Simulation summary

We ran ωB97X-D3(BJ) on gaseous OsO3(OH)2 and found that its dipole moment is 2.06 D.